- lutetium-doped ZrO₂ in the polar Pca2_1 phase, Lu on 12.5% of cation sites with compensating V_O on 3.12% of O sites, mechanically free, single Zr₂₈Lu₄O₆₂ SQS, monodomain, long axis as 1, polarization as 3, sign of P taken from the fluorite reference: r2SCAN meta-GGA (remark: not checked against measurements; functionals disagree widely) piezoelectric strain coefficient d33,f of a laterally clamped film, along c -0.95 pm/V